DFT results

- Al4TeS3Se2 (space group Cm): hybrid DFT (HSE06) (remark: doubtful: it includes the strain energy of another functional's geometry) energy of mixing from Al2S2Se and Al2Te2Se in the I41md structure 8.006 meV/atom